Calculated properties

Au (space group #225), interstitial C atom at a coherent twin interface on the (111) plane, referenced to its energetically preferred bulk position | PBEsol on rescaled r2SCAN geometries (VASP) (remark: not checked against measurements) | E_site at d = 1.8 Å from the fault center (next to 4 Au) -0.094 eV
Al3Sc (space group #221), Nb solute atom at an Al lattice site, coherent TB on (111),, mirror twin, relative to the corresponding bulk site | PBEsol on rescaled r2SCAN geometries (VASP) (remark: not checked against measurements; the reference site may not be converged) | segregation energy at a site with 8 aluminum and 4 scandium neighbours, 0.0 Å from the fault centre -0.033 eV | segregation energy at a site with 8 aluminum and 4 scandium neighbours, 2.3 Å from the fault centre -0.063 eV